Simulation summary

With r2SCAN, we obtain for YLiO$_2$ (#62) a mean Bader basin volume (Li) of 3.1 Å³, a mean Bader basin volume (Y) of 12.6 Å³ and a mean Bader basin volume (O) of 16.9 Å³.
Calculations on Cu$_2$Pd$_6$Mn (#12) with r2SCAN yield a mean Bader basin volume (Mn) of 10.7 Å³, a mean Bader basin volume (Pd) of 15.7 Å³ and a mean Bader basin volume (Cu) of 11.6 Å³.
With r2SCAN+U+rVV10, we obtain for NiLiCs$_2$Cl$_6$ (#164) a mean Bader basin volume (Cs) of 35.2 Å³, a mean Bader basin volume (Li) of 3.4 Å³, a mean Bader basin volume (Ni) of 9.3 Å³ and a mean Bader basin volume (Cl) of 28.8 Å³.
Calculations on CeLaBr$_6$ (#174) with r2SCAN+U yield a mean Bader basin volume (La) of 20.9 Å³, a mean Bader basin volume (Ce) of 20.3 Å³ and a mean Bader basin volume (Br) of 33.5 Å³.
With r2SCAN, we obtain for Cu$_2$Pd$_9$Zr (#123) a mean Bader basin volume (Zr) of 12.1 Å³, a mean Bader basin volume (Pd) of 15.9 Å³ and a mean Bader basin volume (Cu) of 11.5 Å³.
With r2SCAN+rVV10, we obtain for PaOBr$_3$ (#12) a mean Bader basin volume (Pa) of 17.3 Å³, a mean Bader basin volume (O) of 12.5 Å³ and a mean Bader basin volume (Br) of 37.8 Å³.
With r2SCAN, we obtain for Sc6GeTe2 (Pnma) a mean Bader basin volume (Sc) of 16.6 Å³, a mean Bader basin volume (Ge) of 33.4 Å³ and a mean Bader basin volume (Te) of 36.8 Å³.
Calculations on Al$_6$IrBa (#123) with r2SCAN yield a mean Bader basin volume (Ba) of 25.8 Å³, a mean Bader basin volume (Ir) of 40.4 Å³ and a mean Bader basin volume (Al) of 16.3 Å³.